HSEsol predicts that the (110) surface plane of SnCaSr (F-43m) (8.2 Å film) has an ionization potential of 3.48 eV.
DFT-r2SCAN predicts that the (11-20) surface plane of ordered Ba0.5Ca0.5ZnGe (P-3m1) (8.7 Å film) has an ionization potential of 3.15 eV.
r2SCAN+rVV10 predicts that a sheet of Bi3SbS2Te4 (Pm) (2 layers) (remark: doubtful) has an ionization potential of 4.90 eV.
DFT-HSE06 predicts that the (11-20) surface plane of ordered Hg0.25Zn0.75S (P3m1) (9.6 Å film) has an ionization potential of 6.47 eV.
DFT (LDA) gives a sheet of ordered MgBr0.5I1.5 (Pm) (2 layers) an ionization potential of 6.53 eV.
DFT (LDA) predicts that the (010) surface plane of SnCa2Te3 (Immm) (9.5 Å film) has an ionization potential of 4.92 eV.
DFT-r2SCAN gives the (100) surface plane of AuCuCs2Cl2Br4 (I4/mmm) (11.2 Å film) an ionization potential of 5.87 eV.
DFT-r2SCAN gives a sheet of SbSe2 an ionization potential of 5.24 eV.
DFT-PBEsol gives the (11-20) surface of MgS2 (R-3m) (7.9 Å film) an ionization potential of 5.21 eV.
r2SCAN+D3(BJ) predicts that the (10-10) surface plane of BiInCs2I6 (R-3) (5.1 Å film) has an ionization potential of 5.09 eV.
rev-vdW-DF2 gives a sheet of BiSb3Se4Te2 (Cm) (2 layers) an ionization potential of 5.49 eV.
DFT-HSE06 gives a (11-20) film of SnPbTe2 (about 9 Å thick ({110} on the underlying cubic axes), with Se for the outermost Te) an ionization potential of 4.79 eV.
DFT (LDA) gives the (101) surface plane of ordered PbS0.5Se0.5 (P4/nmm) (12.3 Å film) an ionization potential of 4.83 eV.
optB88-vdW predicts that a sheet of MoWTa2O11 (R3m) (2 layers) (remark: doubtful) has an ionization potential of 8.80 eV.
BEEF-vdW gives the (110) surface plane of ordered In0.5Ga0.5Bi (I-42d) (9.2 Å film) an ionization potential of 4.29 eV.
DFT-HSE06 predicts that a sheet of ScGeBiTe4 (R3m) (1 layer) (remark: doubtful) has an ionization potential of 6.07 eV.
DFT-HSE06 predicts that the (100) surface plane of ordered Hf0.5Ti0.5S2 (P2_1) (11.6 Å film) has an ionization potential of 6.63 eV.
HISS gives the (110) surface of Sr4CaO5 (I4/m) (22.6 Å film) an ionization potential of 4.67 eV.
DFT-PBEsol gives a (10-10) film of RbVBr3 (about 13 Å thick, with Cs for the outermost Rb) an ionization potential of 2.46 eV.
HISS+SOC predicts that the (010) surface plane of HgAg2GeS3Se (Cm) (11.9 Å film) has an ionization potential of 6.93 eV.
optB86b-vdW gives a (11-20) film of PbMg2S3 (about 8 Å thick (on the ordered crystal's own axes), with Sn for the outermost Pb) an ionization potential of 5.17 eV.
SCAN gives a Br dopant on an I site (site 2 of 2) in a sheet of Bi2STeI2 (1 in 12) (remark: doubtful) an ionization potential of 6.38 eV.
TASK gives the (100) surface plane of Ag2MgSiTe4 (I-42m) (9.4 Å film) (remark: doubtful: the cells may differ in a second way, such as a distortion that only some of them made, so their differences needn't come from the stated change) an ionization potential of 5.30 eV.
DFT (LDA) predicts that the (11-20) surface plane of Sr2CN2F2 (P-3m1) (10.0 Å film) has an ionization potential of 4.29 eV.